At the HSEsol level, Tl2GeO3 (space group C2/c) shows an atomic volume of 19 Å³/atom.